First-principles data

At the DFT (PBEsol) level, a neutral tin-site vacancy in ordered BaAg2Sn0.5Ge1.5 (P-4m2, no. 115) (40-atom cell, chemical potentials of the pure elements) (remark: doubtful) shows a formation energy of 1.43 eV. According to SevenNet-l3i5 (machine-learned potential), a neutral phosphorus-on-arsenic antisite (site 2 of 3) in ordered Ta0.375Nb0.625As0.375P0.625 (Cm, no. 8) (32-atom cell, chemical potentials of the pure elements) has a formation energy of -0.62 eV.